- CaHf2O2 in R-3m: DFT (r2SCAN) formation enthalpy -2.39 eV/atom